Computed values

Task: estimate the hybrid DFT (HSE06) result for rhombohedral germanium(II) telluride (+0.5% uniaxial strain parallel to [1-100]).
Answer: average lateral strain -0.158 %

Task: estimate the DFT (r2SCAN) result for ordered Cd0.5Zn0.5S [R3m] (-0.8% uniaxial strain parallel to [0001]).
Answer: average lateral strain 0.252 %

Task: estimate the HSE06+D3 result for CdI2-type vanadium(II) iodide [P-3m1] (-3% uniaxial strain parallel to [1-100]).
Answer: average lateral strain 0.781 %

Task: estimate the DFT (PBEsol) result for Ga3AlP4 [R3m] (-1.6% uniaxial strain along [0001]).
Answer: average lateral strain 0.326 %

Q: What does DFT (r2SCAN) give for BaPdCdGa [R3m] (-1% uniaxial strain parallel to [0001])?
A: The average lateral strain is 0.262 %.

Task: estimate the DFT (r2SCAN) result for beta-Sn [I41/amd] (-1.5% uniaxial strain along [110]).
Answer: average lateral strain 0.429 %

Task: estimate the hybrid DFT (HSE06) result for ordered Mg0.5Hg0.5SnP2 [I-4] (+1.6% uniaxial strain parallel to [001]).
Answer: average lateral strain -0.562 %

Q: What does DFT (r2SCAN) give for ordered Mg0.5Zn0.5O [R-3m] (-0.8% uniaxial strain parallel to [0001])?
A: The average lateral strain is 0.192 %.

Task: estimate the hybrid DFT (HSE06) result for cadmium(II) selenide (CdSe) [R3m] (-1% uniaxial strain parallel to [1-100]).
Answer: average lateral strain 0.347 %

Q: What does DFT (r2SCAN) give for GaAlNP [P3m1] (+3% uniaxial strain parallel to [0001])?
A: The average lateral strain is -0.666 %.

Task: estimate the hybrid DFT (HSE06) result for Cs2RbTlCl4 [I4/mmm] (-2% uniaxial strain parallel to [001]).
Answer: average lateral strain 0.314 %

Q: What does DFT (r2SCAN) give for Ti6O [P-31m] (+2.4% uniaxial strain parallel to [0001])?
A: The average lateral strain is -0.513 %.

Q: What does DFT (r2SCAN) give for barium fluorotitanate (BaTiF6) [R-3m] (+1.2% uniaxial strain parallel to [11-20])?
A: The average lateral strain is -0.301 %.

Task: estimate the DFT (r2SCAN) result for Cd2SeTe [P-4m2] (-2.25% uniaxial strain along [001]).
Answer: average lateral strain 0.924 %

Task: estimate the DFT (r2SCAN) result for ZrCoNiSi2 [I-4m2] (-2% uniaxial strain parallel to [001]).
Answer: average lateral strain 0.702 %

Q: What does DFT (r2SCAN) give for ordered In0.5Ga0.5P0.5Sb0.5 [R3m] (+3.6% uniaxial strain parallel to [0001])?
A: The average lateral strain is -0.729 %.

Q: What does DFT (r2SCAN) give for zeta′-Au5Sn (-0.75% uniaxial strain parallel to [0001])?
A: The average lateral strain is 0.301 %.

Q: What does DFT (r2SCAN) give for NaLiRaSnSe4 [I-4] (+2.4% uniaxial strain along [001])?
A: The average lateral strain is -0.578 %.

Q: What does r2SCAN+D3(BJ) give for 1T-titanium(IV) selenide (+3.6% uniaxial strain parallel to [11-20])?
A: The average lateral strain is -0.914 %.

Q: What does DFT (r2SCAN) give for AgZn2InO4 [I-42m] (-2% uniaxial strain parallel to [110])?
A: The average lateral strain is 0.721 %.

Q: What does r2SCAN+rVV10 give for 2H-MoTe2 [P63/mmc] (+1% uniaxial strain along [11-20])?
A: The average lateral strain is -0.229 %.

Task: estimate the DFT (PBEsol) result for Ti2Pt2NiCuAl2 [P-4m2] (-2% uniaxial strain along [001]).
Answer: average lateral strain 0.959 %

Q: What does DFT (r2SCAN) give for Sc6O [P-31m] (-4.5% uniaxial strain parallel to [0001])?
A: The average lateral strain is 1.004 %.

Task: estimate the DFT (PBEsol) result for VPbO2 [R-3m] (+2% uniaxial strain parallel to [1-100]).
Answer: average lateral strain -1.014 %

Task: estimate the hybrid DFT (HSE06) result for ordered Ge0.625Si0.375 [R3m] (-1.2% uniaxial strain parallel to [11-20]).
Answer: average lateral strain 0.224 %

Task: estimate the DFT (r2SCAN) result for 2H-silver aluminium oxide (+1.5% uniaxial strain parallel to [1-100]).
Answer: average lateral strain -0.262 %

Task: estimate the hybrid DFT (HSE06) result for Hg2Zn4S3Se3 [P3m1] (+2% uniaxial strain parallel to [0001]).
Answer: average lateral strain -0.542 %

Q: What does r2SCAN+D3(BJ) give for Janus SnSSe [P3m1] (+2% uniaxial strain along [11-20])?
A: The average lateral strain is -0.559 %.

Q: What does DFT (r2SCAN) give for titanium monoarsenide (TiAs) [P6_3/mmc] (+3% uniaxial strain parallel to [11-20])?
A: The average lateral strain is -0.799 %.

Task: estimate the hybrid DFT (HSE06) result for nickel metasilicate (NiSiO3) [R-3] (-1.5% uniaxial strain parallel to [0001]).
Answer: average lateral strain 0.304 %

Q: What does HSE06+D3 give for elemental sulfur (S) [P3_221] (+0.75% uniaxial strain parallel to [0001])?
A: The average lateral strain is -0.112 %.

Task: estimate the DFT (r2SCAN) result for RuNiCuAl2 [I4mm] (-1.2% uniaxial strain parallel to [110]).
Answer: average lateral strain 0.331 %